Relaxed structures from a DFT study of interstitial H near the interface of orthorhombic HfO2(100) on amorphous SiO2

They can include metastable forms and reference structures, such as a clean host or a free molecule. Learned potentials proposed many of the starting structures, and made any amorphous part.

A periodic cell (HHf100O348Si74, charge -1), relaxed in HSE06:
523
Lattice="11.312 11.2991 0 -11.2096 11.2991 0 0 0 25.829" pbc="T T T"
O -1.582 7.941 0.03
O -0.06 10.178 0.047
O -0.057 21.518 0.027
O 2.942 5.985 0.093
O -6.341 7.611 0.203
O 4.974 7.634 0.223
O -4.022 8.77 0.22
O -4.522 12.383 0.176
O 6.782 12.375 0.162
O 2.916 17.286 0.164
O 0.402 6.763 0.326
O 7.269 8.866 0.253
O -1.951 13.194 0.308
O 9.341 13.219 0.301
O 0.389 18.049 0.334
O -8.834 10.899 0.374
O 2.478 10.9 0.39
O 4.926 15.441 0.425
O -6.345 15.381 0.462
Hf -8.815 13.097 0.937
Hf -2.139 4.113 0.962
Hf 1.201 4.995 1.032
Hf 2.445 13.119 0.95
Hf -2.153 15.42 0.958
Hf 1.132 16.242 0.963
Hf -7.702 9.318 1.111
Hf 3.573 9.255 1.062
Hf -0.009 8.549 1.221
Hf -4.434 10.628 1.221
Hf 0.057 19.872 1.183
Hf 4.63 5.831 1.325
Hf 6.809 10.678 1.272
Hf 4.663 17.167 1.293
Hf -3.064 7.361 1.396
Hf -0.801 11.885 1.428
Hf 10.478 11.902 1.435
Hf 5.938 14.092 1.358
Hf -3 18.706 1.395
Hf -5.374 14.047 1.474
O -2.448 10.612 1.689
O -6.978 12.783 1.708
O 8.763 10.718 1.758
O 4.272 12.905 1.786
O -0.349 3.731 1.875
O -4.712 6.184 1.881
O 1.879 8.428 1.882
O -0.357 14.993 1.85
O -4.623 17.563 1.876
O 1.913 19.729 1.901
O -5.974 10.022 2.35
O 0.929 1.082 2.442
O 5.292 10.037 2.385
O 0.982 12.382 2.447
O 7.72 14.616 2.428
O 2.053 14.678 2.434
O 2.043 3.317 2.46
O 2.989 5.542 2.512
O -3.587 14.637 2.468
O -2.414 5.581 2.587
O -7.111 7.852 2.64
O -1.398 7.896 2.57
O -2.343 16.896 2.575
O -1.312 19.212 2.551
O 4.17 7.808 2.656
O -0.251 10.176 2.689
O -4.552 12.049 2.691
O 6.51 12.3 2.729
O 3.249 16.851 2.656
O -0.202 21.487 2.669
O -6.011 15.729 2.948
O 0.773 17.415 2.944
O 0.666 6.178 2.96
O -3.797 8.665 2.967
O 7.484 8.688 2.978
O -8.228 10.699 3.018
O 3.015 10.686 3.042
O 5.339 15.294 3.034
O -1.494 1.632 3.108
O -1.471 12.906 3.101
H -5.718 13.695 3.417
Hf 0.257 2.826 3.618
Hf -4.24 5.093 3.641
Hf 2.399 7.297 3.598
Hf 4.631 11.808 3.594
Hf -6.515 11.898 3.575
Hf 0.286 14.124 3.602
Hf -4.168 16.452 3.635
Hf 2.464 18.589 3.605
Hf -2.028 9.664 3.695
Hf 9.253 9.672 3.708
Hf -5.643 8.577 3.938
Hf 3.407 4.053 3.974
Hf -1.024 6.285 4.028
Hf 5.64 8.565 3.961
Hf -9.96 10.832 3.961
Hf 1.258 10.837 3.981
Hf -3.346 13.11 4.018
Hf 7.97 13.111 4.016
Hf 3.462 15.35 4.011
Hf -0.938 17.582 4.012
O -0.963 4.224 4.533
O -5.461 6.503 4.478
O 5.87 6.565 4.539
O 1.256 8.749 4.505
O 8.085 11.071 4.537
O -7.786 13.25 4.474
O 3.537 13.262 4.466
O -0.905 15.527 4.521
O 1.303 20.046 4.499
O -3.129 11.051 4.596
O 0.511 1.278 5.02
O -6.202 10.334 4.998
O 5.053 10.323 5.013
O 0.556 12.583 5.015
O -1.674 19.378 5.04
O 2.772 5.794 5.054
O -1.738 8.082 5.057
O -3.965 14.887 5.06
O 7.324 14.857 5.057
O 2.793 17.102 5.11
O 1.654 3.553 5.215
O -2.839 5.806 5.212
O -7.336 8.058 5.233
O 3.927 8.056 5.246
O 1.718 14.833 5.212
O -2.756 17.116 5.207
O -0.537 21.636 5.249
O -0.57 10.334 5.258
O -5.024 12.565 5.342
O 6.211 12.601 5.311
O 0.181 6.518 5.727
O -4.349 8.78 5.675
O 6.94 8.821 5.681
O -8.825 11.035 5.736
O 2.457 11.05 5.725
O -2.088 13.339 5.744
O -6.557 15.541 5.695
O 4.705 15.551 5.716
O 0.23 17.816 5.721
O 9.183 13.326 5.755
Hf 0.128 19.902 6.245
Hf -2.193 4.07 6.28
Hf 4.562 6.319 6.251
Hf 0.073 8.601 6.255
Hf -4.423 10.821 6.272
Hf 6.83 10.861 6.265
Hf -8.914 13.091 6.251
Hf 2.339 13.091 6.263
Hf -2.149 15.373 6.272
Hf 4.607 17.626 6.252
Hf 1.353 5.112 6.638
Hf -3.181 7.399 6.586
Hf -7.62 9.646 6.586
Hf 3.638 9.641 6.599
Hf -0.907 11.928 6.585
Hf 10.378 11.925 6.59
Hf -5.379 14.172 6.647
Hf 5.881 14.171 6.649
Hf 1.406 16.411 6.642
Hf -3.13 18.704 6.575
O -4.867 6.207 7.111
O 1.911 8.532 7.135
O -4.816 17.513 7.119
O 1.966 19.82 7.125
O -0.366 3.972 7.174
O -2.622 10.798 7.196
O 8.64 10.8 7.173
O -7.1 13.039 7.184
O 4.158 13.043 7.185
O -0.32 15.267 7.165
O 0.822 1.141 7.585
O -1.4 7.932 7.635
O -5.873 10.204 7.642
O 5.391 10.209 7.635
O 0.862 12.437 7.571
O -1.352 19.235 7.622
O 3.133 5.653 7.653
O -3.609 14.73 7.707
O 7.655 14.728 7.706
O 3.192 16.94 7.673
O -2.518 5.667 7.822
O -6.996 7.944 7.832
O 4.262 7.948 7.843
O -0.268 10.173 7.804
O -2.471 16.969 7.818
O -0.211 21.473 7.796
O 1.982 3.385 7.915
O 2.029 14.676 7.909
O -4.718 12.458 7.966
O 6.546 12.459 7.95
O 0.766 6.241 8.341
O -3.763 8.539 8.325
O 7.499 8.534 8.328
O 0.816 17.541 8.335
O -1.523 1.748 8.418
O -8.192 10.778 8.364
O 3.068 10.784 8.366
O -1.478 13.045 8.416
O 5.288 15.243 8.417
O -5.979 15.253 8.407
Hf 2.548 18.701 8.845
Hf 0.182 2.871 8.922
Hf -4.342 5.196 8.887
Hf 2.495 7.4 8.853
Hf -2.063 9.699 8.864
Hf 9.193 9.701 8.852
Hf -6.494 11.936 8.931
Hf 4.77 11.938 8.93
Hf 0.225 14.17 8.916
Hf -4.29 16.5 8.888
Hf -10.041 10.787 9.124
Hf 1.217 10.779 9.126
Hf -1.089 6.394 9.166
Hf -1.042 17.695 9.158
Hf 3.413 4.019 9.329
Hf -5.585 8.674 9.27
Hf 5.679 8.672 9.272
Hf -3.316 13.219 9.328
Hf 7.951 13.216 9.325
Hf 3.461 15.32 9.323
O 1.209 8.729 9.65
O 1.264 20.033 9.64
O -5.581 6.58 9.675
O 5.675 6.58 9.68
O -0.98 4.331 9.822
O -0.938 15.631 9.812
O 8.246 11.218 9.949
O -3.007 11.221 9.966
O -7.692 13.255 9.974
O 3.571 13.253 9.974
O 0.629 1.219 10.091
O 0.689 12.518 10.076
O 2.725 5.812 10.231
O -1.698 8.134 10.22
O -6.122 10.433 10.234
O 5.148 10.435 10.226
O 2.774 17.113 10.231
O -1.647 19.436 10.212
O -0.591 10.34 10.337
O -0.542 21.639 10.329
O -2.881 5.95 10.375
O -3.941 15.002 10.388
O 7.325 15 10.388
O -2.832 17.253 10.374
O -7.391 8.167 10.504
O 3.868 8.171 10.52
O 1.599 3.529 10.61
O -5.051 12.751 10.605
O 6.212 12.751 10.596
O 1.647 14.83 10.595
O -4.289 8.923 10.946
O 6.972 8.921 10.949
O 0.005 6.543 11.003
O -6.577 15.591 11.036
O 4.686 15.591 11.031
O 0.053 17.842 10.993
O -2.154 2.201 11.136
O -9.001 10.819 11.095
O 2.252 10.811 11.099
O -2.107 13.504 11.138
Hf 4.443 6.384 11.417
Hf 0.123 8.636 11.418
Hf 4.496 17.678 11.408
Hf 0.177 19.933 11.406
Hf -2.253 4.258 11.47
Hf 2.211 12.846 11.48
Hf -9.048 12.851 11.488
Hf -2.205 15.561 11.467
Hf -4.556 10.929 11.645
Hf 6.71 10.926 11.639
Hf -1.285 11.706 11.648
Hf 9.995 11.708 11.646
Hf 1.227 5.25 11.833
Hf -3.06 7.533 11.815
Hf 1.282 16.552 11.819
Hf -3.006 18.835 11.817
O -4.899 6.331 12.136
Hf -5.322 14.341 12.081
Hf 5.94 14.338 12.072
O -4.848 17.639 12.14
O 1.81 8.218 12.29
Hf -7.917 9.468 12.261
Hf 3.332 9.474 12.287
O 1.869 19.51 12.269
O -0.451 3.978 12.504
O -0.396 15.282 12.484
O 0.282 1.479 12.591
O 8.438 11.047 12.565
O -2.835 11.051 12.581
O 0.325 12.776 12.575
O 3 5.797 12.805
O 3.061 17.081 12.798
O -1.398 8.158 12.862
O -0.313 10.29 12.905
O -7.751 12.311 12.937
O 3.51 12.29 12.927
O -1.34 19.46 12.857
O -0.244 21.587 12.899
O -2.503 5.785 12.957
O -6.102 10.36 13.046
O 5.165 10.352 13.046
O -2.45 17.086 12.959
O -6.656 7.713 13.13
O 4.604 7.713 13.147
O -5.137 12.564 13.105
O 6.127 12.558 13.095
O 1.94 14.563 13.227
O -3.758 15.09 13.196
O 7.501 15.086 13.196
O 1.886 3.274 13.255
Si 0.276 2.862 13.401
Si 0.327 14.163 13.377
Si -5.178 7.198 13.543
Si 6.086 7.204 13.55
O -3.991 8.237 13.524
O 7.276 8.241 13.528
O -6.679 14.716 13.562
O 4.579 14.697 13.551
Si -6.437 11.812 13.749
Si 4.829 11.806 13.742
O 0.856 17.129 13.743
O 0.799 5.835 13.756
Si -0.959 9.26 13.991
Si -0.885 20.556 13.985
Si -3.465 5.135 14.111
O -8.53 9.84 14.138
Si -3.412 16.437 14.113
O 2.718 9.847 14.167
Si 2.275 6.117 14.295
Si 3.206 14.786 14.347
Si 2.333 17.397 14.284
Si 3.161 3.508 14.362
O -4.801 5.981 14.591
O -4.745 17.285 14.594
O 0.309 8.717 14.815
O -0.224 13.975 14.833
O 0.384 19.999 14.797
O -0.282 2.657 14.854
O -2.093 9.592 15.098
O 9.206 9.6 15.104
O 2.935 16.159 15.142
Si 1.959 20.197 15.134
O 2.892 4.885 15.151
O 2.532 7.428 15.176
Si 1.881 8.916 15.164
O 2.61 18.71 15.153
O -2.579 4.976 15.449
O -6.461 11.971 15.378
O 4.801 11.966 15.37
O 2.883 13.622 15.431
O -8.356 13.654 15.461
O -2.53 16.27 15.453
O 0.421 11.596 15.945
O -10.831 11.588 15.976
Si -0.257 1.747 16.186
Si -0.181 13.068 16.166
Si -7.112 13.127 16.34
Si 4.123 13.111 16.326
O -1.785 7.348 16.419
O -1.719 18.642 16.407
O -6.155 14.445 16.504
O 5.053 14.448 16.486
Si -2.089 8.935 16.592
O 9.505 12.84 16.595
O -1.726 12.871 16.589
Si -1.992 20.232 16.593
Si -1.888 5.764 16.692
O -9.417 9.504 16.654
O 1.793 9.524 16.687
Si -1.82 17.059 16.685
O -0.496 5.013 17.044
O -0.421 16.314 17.015
Si 0.552 10.466 17.123
Si 0.665 21.736 17.124
O 7.49 14.383 17.247
O 0.519 2.617 17.303
O 0.616 13.939 17.268
O -3.728 14.368 17.309
O -3.515 9.139 17.391
O 7.799 9.154 17.396
O -0.855 9.666 17.365
O -0.74 20.932 17.369
Si -5.188 14.887 17.718
Si 6.033 14.889 17.689
O 3.702 12.679 17.836
Si 8.672 13.473 17.821
O -7.533 12.701 17.852
Si -2.526 13.469 17.851
Si -0.242 3.801 18.102
O -2.686 5.568 18.065
Si -0.143 15.115 18.08
O -5.129 16.464 18.104
O 6.09 16.462 18.092
O -2.592 16.859 18.073
O -10.279 11.233 18.486
O 0.839 11.325 18.471
O -1.607 3.102 18.663
O -3.132 12.252 18.701
O 8 12.29 18.677
O -1.484 14.401 18.677
Si -4.229 8.903 18.856
Si 7.086 8.909 18.858
Si -3.983 5.802 18.956
O -5.67 14.073 19.023
O 5.56 14.067 18.992
Si -3.887 17.104 18.966
O -5.841 9.054 19.149
O 5.473 9.055 19.142
O 0.641 4.288 19.334
O -4.007 7.368 19.254
O 7.318 7.375 19.252
Si -6.964 13.159 19.318
Si 4.268 13.153 19.299
O 0.743 15.631 19.297
O 1.278 6.85 19.646
O 1.302 18.203 19.672
O -3.505 9.92 19.878
O 7.801 9.938 19.88
Si 0.335 10.899 19.946
O 10.052 11.304 19.895
Si 8.472 11.4 19.935
Si 0.383 22.236 19.934
O 0.603 9.327 19.967
Si -2.786 11.354 19.991
O -1.217 11.167 20.124
O -6.492 11.852 20.112
O 4.748 11.856 20.106
O 0.539 20.659 20.126
O 3.3 13.958 20.337
Si 1.219 16.733 20.343
O -3.847 5.049 20.369
Si 1.149 5.4 20.354
O 3.106 8.65 20.377
O -8.22 8.737 20.38
O -7.917 13.962 20.37
O -3.762 16.352 20.381
Si 1.561 8.186 20.517
Si -6.613 8.783 20.573
Si 4.707 8.767 20.566
Si 1.566 19.527 20.571
O 2.616 5.075 20.905
O 2.695 16.405 20.876
O 1.074 11.694 21.119
O -10.272 11.787 21.118
O 5.114 15.588 21.202
O -6.141 15.666 21.211
O -6.122 7.425 21.308
O 5.262 7.44 21.306
O -3.252 12.15 21.288
O 8.092 12.17 21.277
Si 3.561 3.898 21.423
Si 3.588 15.184 21.395
O 0.174 5.51 21.643
O 0.247 16.79 21.64
O -6.23 9.913 21.672
O 5.052 9.914 21.659
Si -6.547 11.484 21.692
Si 4.742 11.485 21.684
Si -4.628 15.911 21.667
Si 6.613 15.895 21.66
O 1.039 7.935 22.032
O 1.122 19.203 22.094
O -3.991 14.547 22.219
O 7.298 14.556 22.222
O -7.984 11.748 22.309
O 3.331 11.758 22.357
Si -3.996 12.958 22.431
Si 7.315 12.963 22.411
Si -9.549 11.989 22.534
O -5.495 12.369 22.536
O 5.824 12.359 22.501
Si 1.752 11.932 22.55
O -4.796 5.758 22.782
Si 0.459 6.618 22.8
Si -5.836 7.002 22.849
O -4.673 17.067 22.802
Si 0.502 17.882 22.819
Si 5.513 7.025 22.855
O 3.357 3.662 23.015
O 3.36 14.954 22.985
O 1.362 2.162 23.134
O 1.414 13.399 23.141
O 4.123 6.699 23.582
O -10.044 10.895 23.632
O 4.109 17.966 23.621
O -0.88 6.748 23.68
O -5.121 8.196 23.694
O 6.209 8.218 23.723
O 1.271 10.846 23.659
O -0.861 18.025 23.661
O 1.653 6.232 23.793
O -3.161 12.717 23.794
O 8.144 12.716 23.779
O 1.655 17.482 23.855
Si 2.489 2.849 24.126
Si 2.529 14.128 24.112
Si 2.869 6.945 24.606
Si 2.861 18.238 24.655
O -7.945 12.996 24.915
O 3.351 13.034 24.942
O 2.706 8.466 25.121
Si -5.409 8.635 25.204
Si 5.893 8.67 25.225
Si 1.171 11.029 25.246
Si -10.128 11.059 25.22
O 2.687 19.76 25.152
Si -1.067 6.404 25.271
Si -3.336 13.231 25.293
Si 7.967 13.229 25.273
Si -1.063 17.721 25.257
O 1.892 3.566 25.511
O -0.586 4.782 25.535
O 1.898 14.851 25.477
O -0.588 16.072 25.518
O -6.058 10.065 25.589
O 5.22 10.093 25.608
O -3.789 14.734 25.649
O 7.477 14.722 25.632
O 0.579 1.223 25.749
O -2.632 5.868 25.812
O 0.642 12.491 25.755
O -2.607 17.198 25.811
O -1.544 19.277 25.824
